Simulation summary

With r2SCAN+rVV10//rev-vdW-DF2, we obtain for Ni(CH2CHCH2)2 on the Al-terminated (10-11) surface of Ni2Al3 (remark: the same calculation in rev-vdW-DF2 missed its lab check on binding energies; some starts fell apart, so it may be short-lived) a ΔG of adsorption at 200 °C and a pressure of 10 Pa, harmonic adsorbate model of -2.18 eV, a ΔG of adsorption at 300 °C and a pressure of 10 Pa, harmonic adsorbate model of -1.91 eV and a ΔG of adsorption at 400 °C and a pressure of 10 Pa, harmonic adsorbate model of -1.66 eV. With r2SCAN+rVV10//rev-vdW-DF2, we obtain for Cu(iPr-amd) adsorbed on Al/Cu-terminated η2-CuAl(001) (axes b < c < a) (iPr-amd: N,N'-diisopropylacetamidinate) (remark: the same calculation in rev-vdW-DF2 missed its lab check on binding energies) a ΔG of adsorption at 200 °C and a pressure of 10 Pa, harmonic adsorbate model of -3.14 eV, a ΔG of adsorption at 300 °C and a pressure of 10 Pa, harmonic adsorbate model of -2.83 eV and a ΔG of adsorption at 400 °C and a pressure of 10 Pa, harmonic adsorbate model of -2.51 eV.